compound  system  functional  remark  core-level Sn 3d5/2 binding energy (from the vacuum level of the adsorbate-free surface, calibrated to one measured line) [eV]
hydroxylated (0001) surface of wurtzite ZnO with 5.6 bridging OH groups per nm²  Sn atom (in I3Sn; bonded to 3 I, and to 2 O of the surface) of the adsorbed product of the step O-H* + SnI4 → O-SnI3* + HI, areal coverage of 0.92 per square nanometer  HSE06 ΔSCF on r²SCAN+rVV10 geometries  its lab check passed, but had no case like this; the slab has an unscreened polarization field; the slab's own field lowers the top's lines by roughly 0.2 eV against the substrate's; its calibration, in a metal, may not carry over; the product may have lower forms; less sure, as electrons probably drifted into a level that the hole pulls down  490.57
α-cristobalite SiO2(101) with 4.9 single silanols per nm²  Sn atom (in C8H21N2Sn; bonded to 2 N and C, and to O of the surface) of the adsorbed product of the step O-H* + Sn(tBu)(NMe2)3 → O-Sn(tBu)(NMe2)2* + HNMe2, coverage 0.61 per nm²  PBEsol ΔSCF on r²SCAN+rVV10 geometries  its lab check passed, but had no case like this; its calibration, in a metal, may not carry over; the product may have lower forms  492.29